Simulation summary

ScBi₂O₄Br (P4/mmm, tetragonal), Pb_Bi center
functional: r²SCAN, against HSE06's band edges
depth of the impurity acceptor level above the top of the valence band: 0.59 eV
depth ΔE of the deepest defect level from the closer of E_c and E_v: 0.59 eV